Simulation summary

With DFT-r2SCAN, we obtain for interstitial O in HfZr2C3 [P-3m1] a change in total cell magnetisation on addition of one oxygen atom of 0.00 μB.